Simulation summary

We ran rev-vdW-DF2 on the (112̄0) facet of Li₂TiN₂ (space group P3̄m1, trigonal) (9.1 Å film) and found that its CBM depth below vacuum is 2.5 eV.

When the point defect Mg_Pd in TaPd (space group P4/nmm, tetragonal) (1 in 16) is calculated with GGA-PBEsol, the electronic DOS in a window of about ±0.4 eV centered on the Fermi energy is 0.698 states/eV per atom.

When Ge substituting for Au in Nb3Au (space group Pm-3n) (1 in 8) is calculated with GAM, the electronic DOS in a window of about ±0.4 eV centered on the Fermi energy is 1.158 states/eV per atom.

We ran HSE on the (110) facet of Ga₂NP (space group Pmc2₁, orthorhombic) (12.1 Å film) and found that its average nearest-neighbor distance is 2.020 Å, its z_max − z_min of the slab's atomic positions is 10.98 Å and its minimum distance between any two atoms is 1.815 Å.

We ran HSE on In₈GaSi (space group P1, triclinic) and found that its computed energy band gap is 0.0 eV.

When LaPt₂Ge (space group Pnma, orthorhombic) is calculated with r²SCAN, the electronic DOS in a window of about ±0.4 eV centered on the Fermi energy is 0.331 states/eV per atom.

We ran r²SCAN on MgAuZn₂ (space group I4̄m2, tetragonal) and found that its electronic DOS in a window of about ±0.2 eV centered on the Fermi energy is 0.231 states/eV per atom and its avg. Fermi velocity vF is 11.43 10⁵ m/s.

When the (100) surface of Mg7InSn2 (space group I4/mmm) (4.8 Å film) is calculated with r2SCAN+D3(BJ), the computed energy band gap is 0.0 eV.

We ran HSE on Zr substituting for Al in RuAl2 (space group Fddd) (1 in 16) (remark: doubtful: it includes the strain energy of another functional's geometry) and found that its energy of substitution is 2.1 eV.

When a neutral H interstitial in Nb3WO6 (space group P1) (30-atom cell) is calculated with SG4 (remark: doubtful: the cells may differ in a second way, such as a distortion that only some of them made, so their differences needn't come from the stated change), the electronic DOS in a window of about ±0.4 eV centered on the Fermi energy is 0.390 states/eV per atom.

When the point defect Ta_Hf in HfTi₃Al₂ (space group P3̄m1, trigonal) (1 in 6) is calculated with GGA-PBEsol, the electronic DOS in a window of about ±0.4 eV centered on the Fermi energy is 0.974 states/eV per atom.

We ran HISS on the (112̄0) facet of Nb₄AgSnC₂ (space group P6̄m2, hexagonal) (4.8 Å film) and found that its workfunction is 4.0 eV.

When a (101) film of Ca₄PtAu (about 12 Å thick ({111} on the underlying cubic axes)) is calculated with GGA-PBEsol, the a-axis length is 4.941 Å, the b-axis length is 8.591 Å, the average nearest-neighbor distance is 2.974 Å and the thickness excluding van der Waals radii is 10.31 Å.

We ran r²SCAN on V substituting for Ti (next to 1 Rh and 12 Ti) in Ti5Rh (space group P4/mmm) (1 in 20) and found that its electronic DOS in a window of about ±0.4 eV centered on the Fermi energy is 1.164 states/eV per atom.

When the neutral point defect Nb_Al (site 3 of 6) in Ta₂NbNi₃Al₆ (space group Cm, monoclinic) (36-atom cell) is calculated with GGA-PBEsol, the electronic DOS in a window of about ±0.4 eV centered on the Fermi energy is 0.661 states/eV per atom.

When I substituting for Te in AgInTe2 (space group I-42d) (1 in 16) is calculated with vdW-DF (remark: doubtful: it includes the strain energy of another functional's geometry), the energy of substitution is -0.2 eV.